{"formula": "BiSbSe2Te", "case": "sheet, bilayer, 180° twist, Se on top of Se", "xc": "rVV10", "binding energy of the two layers [J/m²]": 0.230}
{"formula": "MoSTe", "case": "sheet, parallel bilayer, S-on-Te stacking", "xc": "optB88-vdW", "binding energy of the two layers [J/m²]": 0.340}
{"formula": "WSTe", "case": "sheet, parallel bilayer, S-on-Te stacking", "xc": "PET-OMAD-S+D3(BJ) (machine-learned potential)", "binding energy of the two layers [J/m²]": 0.733}
{"formula": "indium monotelluride (InTe)", "case": "sheet, 2L, θ = 180°, Te-over-hollow registry", "xc": "DFT (LDA)", "binding energy of the two layers [J/m²]": 0.172}
{"formula": "gallium selenide (GaSe)", "case": "sheet, bilayer, 180° twist, Se on top of Se", "xc": "PBE+D3(BJ)", "binding energy of the two layers [J/m²]": 0.195}
{"formula": "ordered GaSe0.5S0.5", "case": "sheet, parallel bilayer, S-on-Ga stacking", "xc": "MACE-MPA-0+D3(BJ) (machine-learned potential)", "binding energy of the two layers [J/m²]": 0.284}
{"formula": "SnZnSe2", "case": "sheet, untwisted bilayer, Se facing a hollow of the other layer", "xc": "PBE+D3(BJ)", "binding energy of the two layers [J/m²]": 0.317}
{"formula": "MoSe2", "case": "sheet, two layers, parallel, Se over Mo", "xc": "PBE+D2", "binding energy of the two layers [J/m²]": 0.358}
{"formula": "HfSSe", "case": "sheet, bilayer, 180° twist, S on top of S", "xc": "PBE+D3(BJ)", "binding energy of the two layers [J/m²]": 0.365}
{"formula": "WSeTe", "case": "sheet, two layers, parallel, Te over Se", "xc": "PET-MAD-S 1.6+D3(BJ) (machine-learned potential)", "binding energy of the two layers [J/m²]": 0.296}
{"formula": "ordered In0.5Ga0.5Te", "case": "sheet, 2L, θ = 180°, Te-over-hollow registry", "xc": "PET-MAD-S 1.6+D3(BJ) (machine-learned potential)", "binding energy of the two layers [J/m²]": 0.271}
{"formula": "tungsten diselenide (WSe2)", "case": "sheet, untwisted bilayer, Se facing a hollow of the other layer", "xc": "rev-vdW-DF2", "binding energy of the two layers [J/m²]": 0.330}
{"formula": "lead(II) iodide (PbI2)", "case": "sheet, two monolayers stacked with a 180° twist, iodine above deeper-lying iodine", "xc": "PBE+D3(BJ)", "binding energy of the two layers [J/m²]": 0.192}
{"formula": "Sb2Se2Te", "case": "sheet, bilayer, one layer rotated by 180°, Se directly above Sb", "xc": "PBE+D3(BJ)", "binding energy of the two layers [J/m²]": 0.415}
{"formula": "InSe", "case": "sheet, two layers, parallel, Se over a hollow", "xc": "PBE+D3(BJ)", "binding energy of the two layers [J/m²]": 0.296}
{"formula": "bismuth telluride (Bi2Te3)", "case": "sheet, bilayer, 180° twist, Te on top of Te", "xc": "RPBE+D3", "binding energy of the two layers [J/m²]": 0.157}